Formula  Space group  Case  Method  Theoretical minimum direct band gap [eV]
PaOBr3  C2/m  +3.6% shear strain between [100] and [010]  HSE06  3.144